{"compound": "ordered In0.5Ga0.5N", "space_group": "Cm", "system": "-0.8% [100] uniaxial strain", "method": "GGA-PBE", "electron band mass [m0]": 0.05}
{"compound": "InGaAl2S6", "space_group": "P-3m1", "method": "GGA-PBE", "electron band mass [m0]": 0.46}
{"compound": "Ba1 Sb2", "space_group": "P2_1/m", "system": "+3% [010] uniaxial strain", "method": "GGA-PBE", "remark": "doubtful", "density of states within about 0.2 eV of the Fermi energy [states/eV per atom]": 0.180}
{"compound": "Al4 Ni3 Rh1", "space_group": "P4/mmm", "method": "SevenNet-0 (machine-learned potential)", "single-crystal elastic constant C44 [GPa]": 61.39}
{"compound": "Ru3 Ta1", "space_group": "Pm-3m", "method": "MACE-MPA-0 (machine-learned potential)", "bulk elastic modulus [GPa]": 259}
{"compound": "rock-salt TiN", "space_group": "Fm-3m", "system": "+0.75% equibiaxial strain in (001)", "method": "PET-OMAD-S (machine-learned potential)", "ΔE vs. the undeformed cell [meV per atom]": 2.148, "mean in-plane stress (negative in compression) [GPa]": 4.822}
{"compound": "Ge1 O4 Zr1", "space_group": "Cmmm", "method": "LDA (VWN)", "harmonic mean of the directional hole effective masses [m0]": 1.675}
{"compound": "Pt1 Sn4", "space_group": "Ccce", "system": "(001) in-plane biaxial strain of -3.6%, no out-of-plane cell relaxation", "method": "r²SCAN", "average distance from each atom to its closest neighbor [Å]": 2.757, "shortest Sn–neighbor distance in the first coordination shell [Å]": 2.757, "longest Sn bond length in the first coordination shell [Å]": 2.946}
{"compound": "Cd6 S3 Se2 Te1", "space_group": "Cm", "system": "-0.5% equibiaxial strain in (001)", "method": "MACE-MPA-0 (machine-learned potential)", "mean atomic volume [Å^3/atom]": 29}
{"compound": "4H-SiC", "space_group": "P6_3mc", "system": "+2.4% [1-100] uniaxial strain", "experiment": "unstrained SiC (4H, P63mc): band gap = 3.2 eV (298 K)", "method": "PW91", "computed band gap [eV]": 2.1}
{"compound": "NaMnRhF6", "space_group": "P42nm", "method": "PBE+U", "highest spin moment of any atom [μ_B]": 4.660}
{"compound": "ordered Ga0.5Al0.5Sb", "space_group": "Pmn2_1", "method": "SevenNet-l3i5 (machine-learned potential)", "bulk elastic modulus [GPa]": 36}
{"compound": "Pt1 Se3 Te1 Zn3", "space_group": "P4/mmm", "method": "RPBE", "heat of formation [eV atom⁻¹]": -0.2}
{"compound": "Al4 As2 P1 Sb1", "space_group": "Pmm2", "system": "using the Ga4PAs2Sb cell parameters", "method": "PET-OMat-S (machine-learned potential)", "lowest zone-centre optic mode frequency (negative when imaginary) [cm⁻¹]": 69.65}
{"compound": "Hf1 Si4 Ti1 W2", "space_group": "Pm", "system": "+0.5% equibiaxial strain in (001)", "method": "GGA-PBEsol", "mean atomic volume [Å^3/atom]": 15}
{"compound": "Al1 Ga1 In1 Sb3", "space_group": "P3m1", "system": "-2% [1-100] uniaxial strain", "method": "GGA-PBEsol", "mean atomic volume [Å^3/atom]": 30}
{"compound": "TiMoCo4", "space_group": "F-43m", "method": "SevenNet-l3i5 (machine-learned potential)", "lowest zone-centre optic mode frequency (negative when imaginary) [cm⁻¹]": -33.23}
{"compound": "Fe6GaSn", "space_group": "P4/mmm", "system": "at 10 GPa", "method": "GGA-PBE", "net magnetic moment μ [μB per atom]": 1.7}
{"compound": "ordered Hf0.5Ti0.5S2", "space_group": "P-3m1", "system": "-2% equibiaxial strain in (0001)", "method": "rev-vdW-DF2", "remark": "doubtful: the gap is so narrow that the bands may be crossed or inverted", "computed band gap [eV]": 0.1}
{"compound": "ordered Ge0.25Si0.75", "space_group": "R3m", "system": "4 GPa", "method": "DFT-LDA", "computed band gap [eV]": 0.4}
{"compound": "MgEuTl", "space_group": "Pnma", "method": "PBE+U", "computed band gap on the k-point mesh, which may exceed the true gap (0 if below 0.1 eV) [eV]": 0.00}
{"compound": "ThPt2Si2", "space_group": "P4/nmm", "system": "-2% biaxial strain in the (001) plane", "method": "GGA-PBEsol", "mean atomic volume [Å^3/atom]": 17}
{"compound": "ordered Nb0.5Ta0.5C", "space_group": "P4/mmm", "method": "GGA-PBEsol", "heat of formation [eV atom⁻¹]": -0.7}
{"compound": "V2WP3", "space_group": "P-62c", "method": "PET-OMAD-S (machine-learned potential)", "arithmetic mean of the Voigt and Reuss shear moduli [GPa]": 131.9, "VRH Young's modulus [GPa]": 324.5, "single-crystal elastic constant C11 [GPa]": 291.7, "single-crystal elastic constant C12 [GPa]": 106.0, "single-crystal elastic constant C13 [GPa]": 156.9, "single-crystal elastic constant C33 [GPa]": 441.0}